InZnLa2(110) in P4/mmm, No. 123, film thickness 13.3 Å; HSE12; near-Fermi-level density of states (DOS, window half-width ≈ 0.2 eV): 0.689 states/eV per atom
ordered Sn0.6Si0.4 in Imma, No. 74, neutral Si vacancy defect (site 2 of 2), 30 atoms per supercell; r2SCAN; mean radial shift ⟨Δr⟩ of the defect's first neighbours (negative if inward): -0.291 Å; maximum displacement of a host atom from its unrelaxed position: 0.537 Å
Ga2Pd6Sc(010) in C2/m, No. 12, film thickness 9.0 Å; HSE06; calculated bandgap energy: 0.00 eV
A15 V3Ir in Pm-3n, Sn substituting for Ir, 1 in 8; optB88-vdW; near-Fermi-level density of states (DOS, window half-width ≈ 0.4 eV): 0.918 states/eV per atom